Q: What does ωB97M-V/SMD//B3LYP-D4 give for the first transition state in the aqueous cleavage of the Si-F bond of SiH(SiH3)2-F (a cluster model of silicon after a halogen's etch) by water (3 further explicit waters, in pure water, associative path; at this point: Si-O forms and 2 H transfers)?
A: The Wiberg index of the scissile Si–F bond to the leaving group is 0.33, the charge of the central Si in Knizia's intrinsic atomic orbital scheme is 0.73 e, the IAO partial charge of the leaving fluorine atom is -0.67 e and the Wiberg bond index of the forming Si–O bond is 0.50.

Task: estimate the rev-vdW-DF2 result for an ordered monolayer of the phosphonic acid C11H23O3P (R-PO(OH)2 → RPO3H* + H*, R = undec-10-enyl, H* on a surface anion) on bare Cu2O(111) surface (surface density 4.84 molecules per nm², 3 in each cell) (remark: this kind of calculation missed its lab check; such tilts were far too large; a non-stoichiometric surface may be more stable; not every molecule is bonded to the surface; protons moved, so the layer isn't quite the equation's product; includes a rearrangement of the surface).
Answer: average angle between the molecular tails and the surface normal 33.3 deg

Task: estimate the r2SCAN+rVV10 result for one He atom in compacted amorphous SiO2 (passing through a ring of 6 Si and 6 O at one periodic cell's bottleneck, centred 1.85 Å from the nearest atom of the undisturbed structure, closest contact 2.13 Å between He of the gas and O of the glass) (remark: not checked against measurements; the glass is a bond-switching model).
Answer: activation energy of permeability (peak of the lowest-barrier path across the glass, gas-phase reference) 0.69 eV, diffusion barrier (highest point on the lowest-barrier path through the glass, relative to the lowest-energy site) 0.69 eV and change in the permeation barrier due to zero-point motion 0.07 eV

Task: estimate the HSE06 result for Al-site Mo (Mo_Al) in corundum (alumina) (most stable geometry for each charge state) (remark: not checked against measurements).
Answer: donor level (0/+1) above Ev 3.46 eV, pressure coefficient of ε(+1/0) − EV 7 meV/GPa and rate of change with pressure of EC − ET for the (+1/0) level 44 meV/GPa

Q: What does LDA + Landauer transport give for Mn substituting for Al at the Σ3 (111)[1-10] symmetric tilt grain boundary in CsCl-type NiAl (3.52 solute atoms per nm²) (remark: the same calculation in r2SCAN missed its lab check on pure metals' clean boundaries; what a magnetic solute adds depends strongly on the functional; may not be converged)?
A: The change in specific resistance relative to the clean grain boundary is 0.33 fΩ m², the Sharvin-corrected specific resistance is 1.01 fΩ m², the mean electron reflection probability is 52.2 % and the Landauer–Büttiker conductance per unit area is 0.5183 ×10¹⁵ S/m².

Task: estimate the optB88-vdW//rev-vdW-DF2 result for the reaction N2H4* + O* → NH2NH* + OH* on Ru(0001) precovered with 9.8 O per nm² (1.02 nm² cell) (remark: the same calculation in rev-vdW-DF2 missed its lab check on clean surfaces' barriers; the layer rearranges into a higher form than its reference, and a lower one may exist).
Answer: energy barrier measured from the isolated adsorbed reactants 0.78 eV, Ea of the reverse step, with the products adsorbed apart as the reference 0.91 eV and difference in gas-referenced transition-state energy between the covered and clean surfaces (covered − clean) 0.87 eV

Task: estimate the r2SCAN+rVV10 result for the etch step (*N)2(*NH)TiF + HF(g) → (*N)2TiF2···*NH2 (HF adding across the Ti-N back bond (to *NH); Ti in place of the reacting Si atom) on β-Si3N4(0001) with 6.0 NH2 and 6.0 NH per nm² (1.50 nm² cell).
Answer: computed pre-reaction bandgap of the thin slab with surface states 2.92 eV, computed electronic gap of the thin slab model at the TS geometry, counting surface states 2.80 eV and computed thin-slab energy gap with the products still on the surface, taking surface states into account 2.51 eV

Task: estimate the harmonic transition-state theory on RPBE//rev-vdW-DF2 result for the dissociation of CH2CHC* into CHCHC* and H* on Si-terminated hexagonal MoSi2(10-11).
Answer: lg(k_fwd/s⁻¹) at 200 °C 6.2, lg(k_fwd/s⁻¹) at 300 °C 7.4, lg(k_fwd/s⁻¹) at 400 °C 8.2 and common logarithm of the rate constant of the back reaction in s⁻¹ per site, at 300 °C and unit coverages 5.4

Task: estimate the ωB97X-D3(BJ) result for gaseous SiCl⁻ (triplet, anion of: chlorosilylidyne radical).
Answer: net atomic charge of silicon in the Hirshfeld scheme -0.61 e, net atomic charge of chlorine in the Hirshfeld scheme -0.39 e, Hirshfeld ρs(Si) 1.84 and Hirshfeld ρs(Cl) 0.16

Q: What does r2SCAN with HSE06 band edges give for B-site Na (Na_B) in c-boron nitride (under the most favourable growth conditions for the dopant, Δμ_Na = -0.07 eV and Δμ_B = -1.6 eV relative to the elemental phases) (remark: not converged with the cell's size; not checked against measurements)?
A: The formation energy at the VBM for charge state -2 is 14.12 eV and the formation energy with the Fermi level at midgap is 8.34 eV.

Q: What does r2SCAN give for an O vacancy with added 2 H near the interface of orthorhombic Hf0.5Zr0.5O2(100) on amorphous SiO2 (0.7 Å into the orthorhombic Hf0.5Zr0.5O2 from interface 1) (remark: one site in one model; a metastable level in HSE06; the same calculation in HSE06 missed its lab check)?
A: The ε(+2/+1) above the valence band of orthorhombic-phase Hf0.5Zr0.5O2 is 4.22 eV and the ε(+1/0) above the valence band of orthorhombic-phase Hf0.5Zr0.5O2 is 2.75 eV.

Q: What does HSE06 on r2SCAN geometries give for an In atom (bonded to 6 O; 3.73 Å from the defect) at interstitial H (charge -1; as H on metal; nearest metals In at 1.8 Å, In at 2.0 Å, In at 2.5 Å, In at 3.3 Å and In at 3.7 Å) in In2O3 in the amorphous state (remark: such values missed their lab check, which had only other elements; a learned potential made the glass; usually not the lowest form at this charge)?
A: The ¹¹⁵In quadrupolar coupling constant C_Q is 301 MHz.

Task: estimate the r2SCAN (VASP) result for Pd on Al's site at the coherent twin boundary on (111) in Al (space group Fm-3m).
Answer: relaxation volume at a bulk-like site far from the fault plane -3.4 Å3

Q: What does r2SCAN+rVV10 give for the reaction SiHCl3(g) → SiHCl2* + Cl* (dissociative adsorption; the two halves go to the two atoms of one dimer) at whichever two nearby dimer atoms give the lowest path (bare Ge and bare Ge) on clean 2×1-reconstructed Si(001) with two top layers of Ge (2.36 nm² surface cell)?
A: The R(Si-Ge) in the transition-state geometry, new bond is 2.68 Å, the R(Cl-Ge) in the transition-state geometry, new bond is 2.54 Å, the TS bond length of the Si–Cl bond that is cleaved is 2.20 Å and the lower bound on the imaginary frequency of the transition state is 33 1/cm.

Q: What does RPBE give for Si at the Σ13(510)[001] symmetric tilt GB in bcc Mo (with 1.32 solute atoms per square nanometre) (remark: the same calculation in r2SCAN missed its lab check)?
A: The minimum segregation energy over all sites, relative to the most stable bulk Mo site (negative if bound) is -0.98 eV.

Task: estimate the rev-vdW-DF2//PBE0-D3(BJ) result for the gas-phase reaction SiCl3OCH(CH2N(CH3)2)(CH3) → SiCl3OCH(CH2NCH3)(CH3) + CH3 (remark: not checked against measurements).
Answer: reaction enthalpy ΔrH at T = 298 K 301.0 kJ/mol